DFT-PBEsol run on AgAuTa16 (No. 12) finished: atomic volume = 18 Å³/atom
PET-OMat-S (machine-learned potential) run on Nb2V2Si4As3P (I4mm) finished: atomic volume = 15 Å³/atom
hybrid DFT (HSE06) run on CoMg2Zn3 (No. 166) finished: atomic volume = 15 Å³/atom
DFT-PBEsol run on V3SnO8 (P2), +0.75% biaxial strain in the (100) plane finished: atomic volume = 10 Å³/atom
EAM (force field) run on W2MoCo2Ni7 (C2/m) finished: atomic volume = 12 Å³/atom
DFT (r2SCAN) run on Fe3Ni7 (No. 12) finished: atomic volume = 11 Å³/atom
DFT (r2SCAN) run on Au2LaLi2 (No. 139) finished: atomic volume = 21 Å³/atom
DFT (r2SCAN) run on Cd2Ge3O8 (No. 12) finished: atomic volume = 11 Å³/atom
DFT-PBEsol run on InPt2Y2 (No. 127), under biaxial strain of +1.5% in the (001) plane finished: atomic volume = 22 Å³/atom
DFT (r2SCAN) run on Cs2SiH6 (Fm-3m) finished: atomic volume = 17 Å³/atom
GFN1-xTB (tight binding) run on MoPd7 (No. 139), under biaxial strain of -2.25% in the (100) plane finished: atomic volume = 16 Å³/atom
DFT (r2SCAN) run on LaPtGe (P63/mmc) finished: atomic volume = 23 Å³/atom